Interstitial Ru in C (Fd-3m) was studied in HSE (remark: a lower state may be missing; not converged with the cell's size; less sure for a partly filled d or f shell; the host's gap may be too narrow; this method missed its lab check), where its ε(2+/+) − E<sub>v</sub> equals 1.06 eV, its E<sub>c</sub> − ε(2+/+) equals 4.24 eV, its ε(+/0) − E<sub>v</sub> equals 2.33 eV, its E<sub>c</sub> − ε(+/0) equals 2.97 eV, its ε(0/-) − E<sub>v</sub> equals 3.62 eV and its E<sub>c</sub> − ε(0/-) equals 1.68 eV.
Within DD-r2SCAN, a substitutional zinc impurity at the hafnium site in hafnium orthosilicate (I4<sub>1</sub>/amd) (lowest formation energy configuration for each q) (remark: not checked against measurements) is found to have an ε(0/2-) − E<sub>v</sub> of 1.83 eV, a rate of change with pressure of E<sub>T</sub> − E<sub>V</sub> for the (0/-2) level of 1 meV/GPa and a pressure coefficient of E<sub>C</sub> − ε(0/-2) of 23 meV/GPa.
Within DD-RSH-CAM + a hydrogenic model with r2SCAN's band mass, sodium in an interstitial position in zinc-blende Ge<sub>0.5</sub>Si<sub>0.5</sub> (remark: a lower state may be missing; this method missed its lab check) is found to have an ε(+/0) − E<sub>v</sub> of 0.99 eV and an E<sub>c</sub> − ε(+/0) of 0.02 eV.
A substitutional tungsten impurity at the zirconium site in monoclinic zirconium oxide (M<sub>tot</sub> = 2 μ_B at q = 0, M<sub>tot</sub> = 3 μ_B at q = -1) was studied in HISS (remark: this method missed its lab check), where its ε(0/-) − E<sub>v</sub> equals 5.39 eV and its E<sub>c</sub> − ε(0/-) equals 0.74 eV.
Within HSE, Se-site I in free-standing InSe single layer (remark: depends on the cell's size; such values missed their lab check) is found to have an ε(0/-) − E<sub>v</sub> of 1.99 eV, an E<sub>c</sub> − ε(0/-) of 0.28 eV and a CTL (0/-1) w.r.t. vacuum of -4.45 eV.
Within r2SCAN with HSE06 band edges, iron in an interstitial position in monoclinic hafnium dioxide (P2<sub>1</sub>/c) (remark: a lower state may be missing; less sure for a partly filled d or f shell; a charge may not be stable; the host's gap may be too narrow) is found to have an ε(-/2-) − E<sub>v</sub> of 5.40 eV and an E<sub>c</sub> − ε(-/2-) of 0.28 eV.
Within r2SCAN+rVV10, Pd interstitial within a freestanding 2H-WSe<sub>2</sub> monolayer (remark: the same atoms are lower as another defect; such values missed their lab check) is found to have an ε(0/-) − E<sub>v</sub> of 1.36 eV, an E<sub>c</sub> − ε(0/-) of 0.34 eV, a CTL (0/-1) w.r.t. vacuum of -3.98 eV, an ε(-/2-) − E<sub>v</sub> of 1.58 eV, an E<sub>c</sub> − ε(-/2-) of 0.13 eV and a CTL (-1/-2) w.r.t. vacuum of -3.77 eV.
Within G0W0@r2SCAN + r2SCAN relaxation energies, ruthenium in an interstitial position in tausonite (strontium titanium oxide) (remark: a lower state may be missing; less sure for a partly filled d or f shell; the host's gap is unsure; not converged with the cell's size; not checked against measurements) is found to have an ε(+/0) − E<sub>v</sub> of 2.62 eV.
N_Se defect in a free-standing 2H-MoSe<sub>2</sub> monolayer was studied in dielectric-dependent range-separated hybrid r2SCAN (remark: such values missed their lab check), where its ε(+/0) − E<sub>v</sub> equals 0.20 eV, its E<sub>c</sub> − ε(+/0) equals 2.24 eV, its CTL (+1/0) w.r.t. vacuum equals -5.79 eV, its ε(0/-) − E<sub>v</sub> equals 1.18 eV, its E<sub>c</sub> − ε(0/-) equals 1.26 eV and its CTL (0/-1) w.r.t. vacuum equals -4.81 eV.
Hydrogen in an interstitial position in fluorite calcium difluoride was studied in DD-RSH-CAM (remark: the host's gap may be too wide; this method missed its lab check), where its ε(+/-) − E<sub>v</sub> equals 8.91 eV and its E<sub>c</sub> − ε(+/-) equals 4.43 eV.
When CdSe (P63mc) is measured, the defect level above the valence band is 0.64 eV (for Fe, single donor (0/+)) and the defect level above the valence band is 0.64 eV (for Fe, donor (0/+), substitutional on cation site). A substitutional iron impurity at the cadmium site in wurtzite cadmium(II) selenide (P6<sub>3</sub>mc) was studied in HSE (remark: spin-orbit coupling matters here, and is left out; less sure for a partly filled d or f shell; this method missed its lab check), where its ε(+/0) − E<sub>v</sub> equals 0.36 eV and its E<sub>c</sub> − ε(+/0) equals 1.22 eV.
Interstitial Co in α-Al2O3 (R-3c) (net spin 1 μB at charge 0 and 0 μB at charge -1) was studied in r²SCAN (remark: one charge is never the lowest (negative U); this method missed its lab check), where its ε(0/-) − E<sub>v</sub> equals 6.11 eV and its E<sub>c</sub> − ε(0/-) equals 1.04 eV.